Computed values

Compound & Space group & Theory & Result \\
\hline
2H-chromium disulfide & P6₃/mmc & r2SCAN+rVV10 & electron effective mass in the ab plane 2.8 m0; c-axis electron effective mass 15 m0 \\
C₈H₁₂O₃ & P1̄ & r2SCAN + SOC & valence-band spin splitting 0.00 meV; coefficient α of the SOC-induced valence-band spin splitting 0.00 eV Å; conduction band spin-splitting energy 0.00 meV; conduction-band spin-splitting constant α 0.00 eV Å \\
CsHI₃ & P1̄ & r2SCAN+rVV10 & E_above_hull 37 meV per atom; cohesive energy (E_coh) 2.22 eV per atom; ρ_calc 4.21 g/cm³; formation energy per atom including spin-orbit coupling -0.717 eV per atom \\
Zr3Ag5 & P4/mmm & DFT (r2SCAN) & nearest-neighbour Ag–Ag distance 2.83 Å; nearest-neighbour bond length d(Zr–Ag) 2.97 Å; nearest-neighbour Zr–Zr distance 3.12 Å \\
NSc₃Zn & Pm3̄m & DFT (r2SCAN) & n(Sc 3d) per atom summed over filled states 1.8; normalized first moment of the occupied Sc 3d projected density of states about EF -1.58 eV; n(Zn 3d) per atom summed over filled states 9.9; normalized first moment of the occupied Zn 3d projected density of states about EF -6.36 eV; n(N 2p) per atom summed over filled states 4.3; normalized first moment of the occupied N 2p projected density of states about EF -4.15 eV \\
Mn(BH₄)₂ (manganese(II) borohydride) & I4₁/acd & DFT (r2SCAN) & conduction-band effective mass 2.90 m0 \\
CsZnPO₄ (cesium zinc orthophosphate) & Pna2₁ & hybrid DFT (HSE06) & calculated minimum vertical gap between the valence and conduction bands 5.97 eV; calculated E_gap with SO coupling 5.97 eV \\
Zn2ZrF8 & C2/m & DFT (r2SCAN) & conduction-band effective mass 0.95 m0 \\